{"formula": "BaPd2Si", "sg": "Pmmn, no. 59", "xc": "r²SCAN", "magnitude of the Pd quadrupole coupling constant [MHz]": 217, "maximum palladium nuclear quadrupole resonance (NQR) frequency [MHz]": 64.8, "electric field gradient (EFG) Vzz at silicon nuclei [×10²¹ V/m²]": 2.30, "asymmetry parameter of the electric field gradient at Si": 0.08}
{"formula": "BaSr2MoN4", "sg": "Pmn2_1, no. 31", "xc": "r²SCAN", "energy spacing of the two uppermost valence bands [eV]": 0.01}
{"formula": "ThCr2Si2-type TlCo2S2", "xc": "r²SCAN", "interband part of Im ε(ω) at a photon energy of 3 eV": 7.2, "interband part of Im ε(ω) at a photon energy of 5 eV": 8.5}
{"formula": "Zr(HPO4)2·H2O", "sg": "P21/c", "xc": "r2SCAN+rVV10", "cell volume per atom [Å³/atom]": 10.7}